Simulation summary

ZrHfSe3 [R-3]
functional: SG4
density of states within about 0.4 eV of the Fermi level: 0.489 states/eV per atom

Al3Ni2Pt [P4/mmm], Pb atom occupying an Al lattice site (Pb(Al)) (14-fold site), 1 out of 12
functional: r²SCAN
density of states within about 0.4 eV of the Fermi level: 0.383 states/eV per atom